Calculated properties

Compound	Case	Theory	Result
aluminum nitride AlN	Be–Be defect pair (Be_Al–Be_Al), charge -1, spin 1/2, about Cs symmetry	r²SCAN on HSE06 geometries	net unpaired spin on all aluminum atoms combined 0.01 electrons; net unpaired spin on all beryllium atoms combined 0.00 electrons; net unpaired spin on all nitrogen atoms combined 0.99 electrons
corundum (Al2O3)	Cl–Hf defect pair (Cl_O–Hf_Al), charge +1, spin 1/2, about C1 symmetry	PBEsol on HSE06 geometries	net unpaired spin on all aluminum atoms combined 0.07 electrons; net unpaired spin on all chlorine atoms combined 0.07 electrons; net unpaired spin on all hafnium atoms combined 0.58 electrons; net unpaired spin on all oxygen atoms combined 0.28 electrons